Computed values

Crystal  Symmetry  Case  Method  Remark  Maximum zone-center phonon frequency (no LO-TO splitting) [1/cm]
Ba2ZrTiO6  Fm-3m  +0.5% biaxial strain in the (001) plane  DFT-PBEsol  without LO-TO splitting  773
trigonal PbZn5STe5  P3m1, No. 156  -  PET-MAD-S 1.6 (machine-learned potential)  without LO-TO splitting  283
rhombohedral In2GaAlO6  R3, No. 146  -  DFT-PBEsol  without LO-TO splitting  645
monoclinic InGaAl4N6  Cm, No. 8  -  PET-MAD-S 1.6 (machine-learned potential)  without LO-TO splitting  799